Computed values

L12 CrPt3 in Pm-3m, Sn substituting for Cr, 1 in 8
functional: r²SCAN+rVV10
remark: doubtful
substitutional energy: -0.11 eV

CuRu2NbTa2, (110)-oriented slab, around 8 Å in thickness
functional: DFT-PBEsol
near-Fermi-level density of states (DOS, window half-width ≈ 0.2 eV): 0.671 states/eV per atom

MnZnSnO4 in Imma, Pb substituting for Sn, 1 in 4
functional: DFT-HSE06
near-Fermi-level density of states (DOS, window half-width ≈ 0.4 eV): 0.001 states/eV per atom
total spin magnetic moment of the cell: 2 μ_B
maximum spin magnetic moment on a single atom: 4.351 μ_B

Ga4CoRu2Sc (11-20) in R-3m, no. 166, 8.5 Å thick film
functional: DFT-PBEsol
near-Fermi-level density of states (DOS, window half-width ≈ 0.2 eV): 0.710 states/eV per atom

Sn4Hg2TeSSe4 in Cmmm, no. 65
functional: DFT-r2SCAN
near-Fermi-level density of states (DOS, window half-width ≈ 0.4 eV): 0.313 states/eV per atom

CdCN2 in R-3m, no. 166, cadmium-site vanadium, 12.5% V substitution
functional: HLE16
calculated max. energy gap near EF: 1.470 eV
calculated E_LUMO − E_HOMO: 1.470 eV

r-Al2Ti, titanium-site zinc, 1 out of 8
functional: optB88-vdW
remark: doubtful: it includes the strain energy of another functional's geometry
substitutional energy: 1.65 eV

FeAsO4 in C2, no. 5, neutral vacancy on the iron sublattice, 24-site supercell
functional: DFT-PBEsol
average outward breathing displacement of the defect's nearest neighbours: -0.307 angstrom
largest displacement of a host atom: 1.024 angstrom

CsI2F in P4/mmm, no. 123
functional: mTASK
hole eff. mass (directional harmonic avg.): 1.557 m₀

Ta2W2SSe7 in P3m1, neutral Ta vacancy (site 1 of 2), 48-atom cell
functional: DFT (LDA)
near-Fermi-level density of states (DOS, window half-width ≈ 0.4 eV): 0.318 states/eV per atom

Ti2Hf5C7 in P-1, no. 2, neutral carbon interstitial, 42-site supercell
functional: vdW-DF3-opt2
near-Fermi-level density of states (DOS, window half-width ≈ 0.4 eV): 0.168 states/eV per atom

In2HfCl2Br4 in C2/m, (001) surface, 17.9 Å film
functional: DFT-r2SCAN
VBM depth below vacuum: 6.58 eV

ZnSrO2 (11-20) in R-3m, no. 166, 7.6 Å thick film
functional: DFT (LDA)
remark: doubtful: it includes the strain energy of another functional's geometry
surface energy γ: 0.60 J/m^2

V3C (010) in Pnma, no. 62, 13.1 Å thick film
functional: DFT-HSE06
WF: 3.96 eV

RhCoPt2 in R-3m, (11-20) surface, 9.4 Å film
functional: DFT-PBEsol
surface energy γ: 2.47 J/m^2

BaY2O2 in I4/mmm
functional: v2-sregTM
calculated VBM–CBM gap: 0.00 eV

LuAlF6 in Fm-3m
functional: DD-r²SCANH
calculated VBM–CBM gap: 13.37 eV

Hf7C2N5 in I4/mmm, no. 139, hafnium-site titanium (site 3 of 4), 7.14% Ti substitution
functional: rMS-RPBEl
remark: doubtful
near-Fermi-level density of states (DOS, window half-width ≈ 0.4 eV): 0.246 states/eV per atom

TaZr4N4 in I4/m, no. 87
functional: DFT-PBEsol
near-Fermi-level density of states (DOS, window half-width ≈ 0.2 eV): 0.311 states/eV per atom
isotropic shear modulus μ (Hill approximation): 142.9 GPa
Hill Young's modulus EH: 359.4 GPa
second-order elastic constant C11: 483.4 GPa
second-order elastic constant C12: 178.2 GPa
second-order elastic constant C13: 103.8 GPa

Zn4Pt5Fe (101) in P4/mmm, no. 123, 11.1 Å thick film
functional: BEEF-vdW
near-Fermi-level density of states (DOS, window half-width ≈ 0.2 eV): 0.441 states/eV per atom
degree of spin polarisation around EF: -29.21 %
maximum spin magnetic moment on a single atom: 3.096 μ_B

Mn8N, (111)-oriented slab, ~8 Å thick, outermost Mn replaced by Fe
functional: DFT-r2SCAN
near-Fermi-level density of states (DOS, window half-width ≈ 0.2 eV): 0.862 states/eV per atom
degree of spin polarisation around EF: -46.92 %
maximum spin magnetic moment on a single atom: 3.476 μ_B

Cu3FeZr4 in P4/mmm, no. 123, neutral vacancy on the iron sublattice, 32-atom host supercell, chemical potentials taken from the elemental phases
functional: DFT-r2SCAN
formation energy: 0.96 eV

MgBa2AsSb (100) in Cmc2_1, no. 36, 9.5 Å thick film
functional: DFT-HSE06
calculated smallest valence-to-conduction band gap at the same k-point: 1.216 eV

Sr4Ba3 in I4/mmm, no. 139, strontium-site lanthanum (next to 6 Ba and 8 Sr), 1 out of 20
functional: r²SCAN+SOC
near-Fermi-level density of states (DOS, window half-width ≈ 0.4 eV): 1.429 states/eV per atom